Crystal, Symmetry, Functional, Density of states within about 0.2 eV of the Fermi level [states/eV per atom]
cubic V₆Sn₂O, "Fm3̄m, No. 225", r²SCAN+rVV10, 1.353